Computed values

Formula; Symmetry; System; Functional; Remark; Result
α-quartz SiO2; -; boron at the silicon position complexed with sulfur at the oxygen position, charge +2, spin 1/2, about C1 symmetry, nucleus: O with 1 S at 1.58 Å and 1 Si at 1.74 Å, 1.58 Å from the atom with the most spin; r²SCAN on HSE06 geometries; in a test radical the isotropic part was over 25% off the all-electron value; "¹⁷O Fermi contact term -32.8 MHz; uniaxial hyperfine constant b of the oxygen-17 nucleus (A∥ = a + 2b) -32.9 MHz"
an N vacancy with added H near the interface of Al2SiO5 on GaN(0001); -; 1.5 Å into the GaN from interface 1, the Ga face, (0001), of GaN against Al2SiO5; r2SCAN; "one site in one model; a metastable level in HSE06; the passivant doesn't stay bonded at the defect; includes a wider rearrangement of the stack; its depth differs with its charge; the same calculation in HSE06 missed its lab check"; "Fermi level position above the GaN VBM where the stable charge state changes between +4 and +3 2.02 eV; Fermi level position above the GaN VBM where the stable charge state changes between +3 and +2 0.39 eV"
Ga2O3 with an amorphous structure; -; "Ga atom (bonded to 5 O; 2.29 Å from the defect) at an O vacancy (charge 0; the missing O was bonded to 4 Ga; nearest metals Ga at 2.0 Å, Ga at 2.1 Å, Ga at 2.3 Å, Ga at 2.3 Å and Ga at 3.1 Å)"; r2SCAN; "not checked against measurements; a learned potential made the glass; with the core hole its sign may differ"; "Ga 1s binding energy shift without final-state effects, relative to the Ga average in the defect-free film -0.28 eV; ΔEB(Ga 1s, initial state) with respect to the same site in the defect-free cell -0.22 eV"
HfZrO4; Pc; magnesium at the hafnium position complexed with a vacant oxygen site, polar orthorhombic phase, Hf and Zr in alternate (001) planes, charge +1, spin 1/2, on the O site with 2 Hf and 1 Zr at a mean 2.11 Å, about C1 symmetry, nucleus: Zr with 7 O at 2.10 to 2.22 Å, 2.15 Å from the atom with the most spin; HSE06; "this charge is never the stable one; the isotropic part is numerically unsure by about 3 MHz; the isotropic part lacks core polarization"; "⁹¹Zr hyperfine interaction tensor eigenvalue closest to zero 12.2 MHz; intermediate-magnitude principal value of the ⁹¹Zr hyperfine tensor 12.4 MHz; A(⁹¹Zr) principal value (largest in magnitude) 14.0 MHz"
clean Si(001)-2×1, strained by +3.0% in its plane; -; neutral N atom on Si's site, 2.51 nm² cell; r²SCAN+rVV10; "this method missed its lab check; a bare dimer is flat rather than buckled in some state; includes a rearrangement of the surface; on this stretched face a flat dimer may be lower; the dopant has lost some of that site's bonds"; ΔE(9→2), negative when favorable -1.19 eV
reaction Ir(C2H4)2(acac)* → Ir(C2H4)2* + acac* on Ir(211) precovered with 6.6 CH3 per nm²; -; 1.82 nm² cell, acac: acetylacetonate; r²SCAN+rVV10//rev-vdW-DF2; "the same calculation in rev-vdW-DF2 missed its lab check on clean surfaces' barriers; the barrier may be far too high, as the path may not begin at the reactant's lowest pose; DFT didn't follow the whole path; it binds differently on the clean surface"; coverage-induced shift of the transition-state energy from its clean-surface value, both relative to the gas phase 3.31 eV
W atom dissolved interstitially in amorphous Al3O3N; -; charge +3, Fermi level at mid-gap, mean over cells' lowest sites; r2SCAN; "not checked against measurements; a learned potential made the glass"; "E_sol vs. bulk W 4.13 eV; E_sol (ref. free W atom) -3.80 eV"
Pca2_1 Hf0.5Zr0.5O2:(Al,Sc) with 3.12% Al and 3.12% Sc on the cation sublattice and 1.56% charge-compensating V_O on the O sublattice; -; stress-free, one quasi-random Hf15Zr15AlScO63 cell, uniform polarization reversal through the tetragonal structure; HSE06 on r²SCAN+rVV10 geometries; -; computed Eg (at the transition state) 5.67 eV
gaseous CoCp(C4H6)⁻; -; doublet, rearranged, anion of: (butadiene)(cyclopentadienyl)cobalt; ωB97X-D3(BJ); a ground state's spin is unsure; vibrational zero-point energy 4.573 eV
N diffusion along the coincidence interface of Ir(111) with Ta-terminated WC-type TaN(0001); -; matched at 16:13 surface cells, rotated by 13.9°, TaN strained by 2.7% and 2.7%; RPBE; "the same calculation in r2SCAN missed its lab check; an idealized interface"; "energy difference between substitutional N and the most stable state of N there 0.88 eV; interstitial N energy relative to the most stable N site there 0.00 eV"
GaN; -; cadmium at the gallium position complexed with magnesium at the gallium position, net spin 2 μB at charge 0 and 1 μB at charge -1; DD-r²SCAN; such values missed their lab check; "effective phonon frequency ħΩ for charge state 0 in the 0/-1 configuration coordinate diagram 29 meV; structural relaxation energy of the q = -1 state from the atomic positions of the q = 0 state 0.44 eV; Huang–Rhys S of the final charge state -1 after a vertical transition at the geometry of charge state 0 9.7; effective phonon frequency ħΩ for charge state -1 in the 0/-1 configuration coordinate diagram 37 meV; photoluminescence linewidth at 0 K for recombination of a conduction-band electron with the defect in charge state 0 0.38 eV"
SiH3N(CH3)2* → N(CH3)2* + SiH3* step on the ScSi(010) slab with Sc and Si in its terminating layer (bulk axis order c < a < b); -; -; optB88-vdW//rev-vdW-DF2; not checked against measurements; reaction energy relative to isolated adsorbed species, without coadsorbate interactions -0.27 eV
gas-phase reaction Al(CH3CH(CH3)O)(CH3)2 + Br → Al(CH3CH(CH2)O)(CH3)2 + HBr, an abstraction; -; -; r²SCAN-D4//ωB97X-D3(BJ); -; enthalpy of reaction at 298 K 43.5 kJ mol⁻¹
bare zinc-blende ZnS(110); -; "C atom (bonded to 3 H and C; one of 2 alike) of intact adsorbed acetylacetone (enol), coverage 0.82 per nm²"; r²SCAN ΔSCF on r²SCAN+rVV10 geometries; not checked against measurements; "C 1s chemical shift relative to C bonded to 3 H and C in gas-phase Hacac, mean of 2 such atoms 0.11 eV; initial-state part of the C 1s shift (relative to C bonded to 3 H and C in gaseous Hacac, a mean over 2 such atoms) 1.27 eV; final-state (screening) part of the C 1s shift (relative to C bonded to 3 H and C in gaseous Hacac, a mean over 2 such atoms) -1.16 eV"
amorphous indium gallium zinc oxide with an atomic ratio of In:Ga:Zn = 1:2:1; -; mean spectrum of 64 random O atoms, defect-free, 1 eV broadening, energy scale calibrated to ZnO's measured peak; LAK with a full core hole on r²SCAN geometries; "not checked against measurements; a learned potential made the glass"; absorption cross-section at the only O K-edge peak 0.95 Mb
gaseous trimethylarsine (AsMe3); -; As atom (bonded to 3 C), isolated molecule; all-electron r²SCAN ΔSCF on r²SCAN+rVV10 geometries; its lab check passed, but lacked some of these elements; EB(As 3d5/2) − EB(As 3d5/2 of As bonded to 3 H in gas-phase AsH3) -1.22 eV